DFT results

We ran TM on Gd incorporated on the Hf sublattice in cotunnite HfO2 (doped with 25% gadolinium) and found that its total magnetic moment per cell is 6 Bohr magnetons and its largest atomic spin magnetic moment is 6.707 Bohr magnetons.
We ran PBEsol on a neutral Y vacancy in YZnAsO (R-3m) (32-atom host supercell) (remark: doubtful) and found that its total magnetic moment per cell is 0.187 Bohr magnetons and its largest atomic spin magnetic moment is 0.013 Bohr magnetons.
We ran PBEsol on a neutral Li vacancy (site 2 of 3) in Li3BiO4 (P2/c) (32-atom host supercell) and found that its total magnetic moment per cell is 1 Bohr magnetons and its largest atomic spin magnetic moment is 0.154 Bohr magnetons.
When Mn incorporated on the Pb sublattice in PbSe2 (I4/mcm) (1-in-8 replacement) is calculated with LDA, the total magnetic moment per cell is 5 Bohr magnetons and the largest atomic spin magnetic moment is 4.178 Bohr magnetons.
We ran HSE06 on Cl substituting for O (site 2 of 3) in Sr4Fe4O11 (Cmmm) (1 in 22) (remark: not the ground state) and found that its total magnetic moment per cell is 37 Bohr magnetons and its largest atomic spin magnetic moment is 4.090 Bohr magnetons.
We ran r2SCAN on Ga incorporated on the Ge sublattice in RbGeFBr2 (P21/m) (1-in-6 replacement) and found that its total magnetic moment per cell is 1 Bohr magnetons and its largest atomic spin magnetic moment is 0.142 Bohr magnetons.
We ran rVV10 on Fe substituting for Sn (3-fold site) in Sn3O4 (P21/c) (1 in 12) and found that its total magnetic moment per cell is 4 Bohr magnetons and its largest atomic spin magnetic moment is 3.171 Bohr magnetons.
We ran r²SCAN+D4 on Br incorporated on the S sublattice in KLiS (P63/mmc) (1-in-8 replacement) (remark: doubtful) and found that its total magnetic moment per cell is 0.066 Bohr magnetons and its largest atomic spin magnetic moment is 0.002 Bohr magnetons.
We ran HSE06 on a neutral Mn vacancy in RbMnSe2 (I-4m2) (36-atom host supercell) and found that its total magnetic moment per cell is 29 Bohr magnetons and its largest atomic spin magnetic moment is 4.297 Bohr magnetons.
We ran PBEsol+U on P incorporated on the O sublattice in H2MnOCl2 (Pnma) (doped with 12.5% phosphorus) and found that its total magnetic moment per cell is 39 Bohr magnetons and its largest atomic spin magnetic moment is 4.652 Bohr magnetons.
When P substituting for O in delafossite YCuO2 (R-3m) (1 in 26) is calculated with HSE06, the total magnetic moment per cell is 1 Bohr magnetons and the largest atomic spin magnetic moment is 0.279 Bohr magnetons.
We ran vdW-DF-cx on a neutral Sn vacancy (site 2 of 2) in TiSnS4 (P3m1) (36-atom cell) (remark: doubtful: the moment doesn't fit the electron count, so bands are partly filled on this k-mesh) and found that its total magnetic moment per cell is 0.732 Bohr magnetons and its largest atomic spin magnetic moment is 0.098 Bohr magnetons.
We ran PBEsol on Nb substituting for Si in SrSiO3 (Pm-3m) (7.14% Nb) and found that its total magnetic moment per cell is 1 Bohr magnetons and its largest atomic spin magnetic moment is 0.499 Bohr magnetons.
When Si substituting for Bi (next to 3 Bi) in Bi3Te2S (P-3m1) (1 in 18) is calculated with rVV10 (remark: doubtful: the moment doesn't fit the electron count, so bands are partly filled on this k-mesh), the total magnetic moment per cell is 0.553 Bohr magnetons and the largest atomic spin magnetic moment is 0.079 Bohr magnetons.
We ran r2SCAN on Ca incorporated on the Ga sublattice (4-fold site) in monoclinic Ga2O3 (1-in-12 replacement) and found that its total magnetic moment per cell is 1 Bohr magnetons and its largest atomic spin magnetic moment is 0.193 Bohr magnetons.
When vanadium incorporated on the Pd sublattice in pyrite-type PdN2 (Pa-3) (1-in-16 replacement) is calculated with AM05+U (remark: doubtful), the total magnetic moment per cell is 3.067 Bohr magnetons.